Calculated properties

compound & symmetry & case & method & remark & total spin moment per cell [μB] & largest atomic spin magnetic moment [μB] \\
\hline
Ge1 N4 Si2 & Pm & neutral vacant N site (site 6 of 8), 28-atom simulation cell & DFT (PBEsol) & doubtful & 0.082 & 0.023 \\
C2 Si1 Sn1 & P3m1 & Bi-on-Sn substitution (site 1 of 3), substituted fraction x = 1/9 & DFT (PBEsol) & doubtful & 0.124 & 0.013 \\